ordered Hf$_{0.5}$Ti$_{0.5}$ZrO (P1, No. 1) by DFT (r2SCAN) => longest distance from Zr to its first shell of neighbours 2.375 Å
Zr-Fe-In compound Zr$_2$Fe$_2$In (P4/mbm, No. 127) by DFT (PBEsol) => density of states within about 0.2 eV of the Fermi level 0.946 states/eV per atom, spin polarisation near the Fermi level -16.88 %, largest spin moment on one atom 1.562 μB, magnetocrystalline anisotropy (positive for an easy axis) 0.069 meV/atom, magnetocrystalline anisotropy per volume (positive for an easy axis) 0.646 MJ/m³, orbital moment of the most magnetic element 0.056 μB
titanium molybdenum tantalum silicide (TiMo$_2$TaSi$_4$) (Pmm2, No. 25), +2.4% biaxial strain parallel to (100) by SevenNet-0 (machine-learned potential) => volume 15.6 Å³ per atom
Hf-Fe compound Hf$_5$Fe (C2/m, No. 12), uniaxial [001] strain of +1.5%, laterally clamped by DFT (r2SCAN) => density of states within about 0.2 eV of the Fermi level 0.967 states/eV per atom
U-Fe-Ga compound UFeGa$_5$ (I4/mmm, No. 139) by DFT-LDA => largest spin moment on one atom 1.155 μB
MgS (P42/mnm) by DFT-LDA => computed smallest direct gap 3.050 eV
YCo2Ge2 (I4/mmm) by hybrid DFT (HSE06) => density of states within about 0.2 eV of the Fermi level 0.238 states/eV per atom
C$_3$H$_6$N$_8$ (P-1, No. 2), +2% equibiaxial strain in (001), other strain components zero by r²SCAN+D4 => energy relative to the unstrained cell 0.992 meV/atom, mean in-plane stress, positive in tension 0.869 GPa
AgZnCdTlS4 (Ama2) by DFT (r2SCAN) => mean electron mass 0.11 electron masses
TiV2Ga3 (Cmmm) by r²SCAN+D3(BJ) => energy of formation -0.38 eV per atom
TiPt$_2$S$_5$Se (Cm, No. 8) by r²SCAN+D3(BJ) => shortest distance from Ti to its first shell of neighbours 2.336 Å, longest distance from Ti to its first shell of neighbours 2.607 Å
Mg-Ti-Ni compound MgTiNi$_4$ (F-43m, No. 216), at the lattice parameters of MgZrNi$_4$ by DFT-LDA => computed band gap 0.00 eV